With the Bethe-Salpeter equation (on r²SCAN's bands), we obtain for NaPOS2 [P21] (gap: G0W0) a S1 exciton binding energy (BSE) of 1.554 eV and an E(S1) − E(T1) of 484.8 meV.

Calculations on Zn₂H₂(BF₄)F [#8] with the Bethe-Salpeter equation (on r²SCAN's bands) yield a S1 exciton binding energy (BSE) of 1.772 eV, an energy of the first bright exciton relative to the lowest singlet exciton of 0.000 meV, a splitting between the lowest singlet and the first non-dark singlet of 0.000 meV, a total oscillator strength of the first bright excitonic transition of 5.96 per nm³, a first bright exciton's oscillator strength in its most strongly absorbed polarisation of 17.9 per nm³ and an E(S1) − E(T1) of 415.0 meV.

Calculations on Cs₂RbNa₂H₅ [#139] with the Bethe-Salpeter equation (on r²SCAN's bands) yield a S1 exciton binding energy (BSE) of 0.941 eV, an energy of the first bright exciton relative to the lowest singlet exciton of 0.000 meV, a splitting between the lowest singlet and the first non-dark singlet of 0.000 meV, a total oscillator strength of the first bright excitonic transition of 1.48 per nm³, a first bright exciton's oscillator strength in its most strongly absorbed polarisation of 2.2 per nm³ and an E(S1) − E(T1) of 369.8 meV.

With the Bethe-Salpeter equation (on r²SCAN's bands), we obtain for AlVO4 [I-4] a S1 exciton binding energy (BSE) of 2.989 eV, an energy of the first bright exciton relative to the lowest singlet exciton of 334 meV, a splitting between the lowest singlet and the first non-dark singlet of 334 meV and an E(S1) − E(T1) of 355.4 meV.

With the Bethe-Salpeter equation (on r²SCAN's bands), we obtain for K₂NiS₂ [#71] a S1 exciton binding energy (BSE) of 0.929 eV, a splitting between the lowest singlet and the first non-dark singlet of 780 meV and an E(S1) − E(T1) of 688.3 meV.

With the Bethe-Salpeter equation (on r²SCAN's bands), we obtain for rock-salt RbBr (gap: G0W0) a S1 exciton binding energy (BSE) of 0.951 eV, an energy of the first bright exciton relative to the lowest singlet exciton of 0.000 meV, a total oscillator strength of the first bright excitonic transition of 7.37 per nm³ and an E(S1) − E(T1) of 158.7 meV.

Calculations on Li₃NbO₄ [#12] (gap: G0W0) with the Bethe-Salpeter equation (on r²SCAN's bands) yield a S1 exciton binding energy (BSE) of 1.974 eV, an energy of the first bright exciton relative to the lowest singlet exciton of 354 meV, a splitting between the lowest singlet and the first non-dark singlet of 0.000 meV, a total oscillator strength of the first bright excitonic transition of 0.29 per nm³, a first bright exciton's oscillator strength in its most strongly absorbed polarisation of 0.9 per nm³ and an E(S1) − E(T1) of 392.7 meV.

With the Bethe-Salpeter equation (on r²SCAN's bands), we obtain for cubic SrZrO3 [Pm-3m] a S1 exciton binding energy (BSE) of 0.414 eV, an energy of the first bright exciton relative to the lowest singlet exciton of 22 meV, a total oscillator strength of the first bright excitonic transition of 2.48 per nm³ and an E(S1) − E(T1) of 38.3 meV.

Calculations on ZrNBr [Pmmn] with the Bethe-Salpeter equation (on r²SCAN's bands) yield a S1 exciton binding energy (BSE) of 0.298 eV, an energy of the first bright exciton relative to the lowest singlet exciton of 0.000 meV and a total oscillator strength of the first bright excitonic transition of 0.53 per nm³.

Calculations on NaN3 [R-3m] with the Bethe-Salpeter equation (on r²SCAN's bands) yield a S1 exciton binding energy (BSE) of 4.047 eV, an energy of the first bright exciton relative to the lowest singlet exciton of 3162 meV and an E(S1) − E(T1) of 1020.8 meV.

With the Bethe-Salpeter equation (on r²SCAN's bands), we obtain for hurlbutite (CaBe₂(PO₄)₂) (gap: G0W0) a S1 exciton binding energy (BSE) of 0.947 eV, a splitting between the lowest singlet and the first non-dark singlet of 156 meV and an E(S1) − E(T1) of 69.3 meV.

With the Bethe-Salpeter equation (on r²SCAN's bands), we obtain for Li₃TaS₄ [#121] a S1 exciton binding energy (BSE) of 1.284 eV, an energy of the first bright exciton relative to the lowest singlet exciton of 258 meV, a splitting between the lowest singlet and the first non-dark singlet of 258 meV, a total oscillator strength of the first bright excitonic transition of 1.17 per nm³, a first bright exciton's oscillator strength in its most strongly absorbed polarisation of 1.8 per nm³ and an E(S1) − E(T1) of 283.5 meV.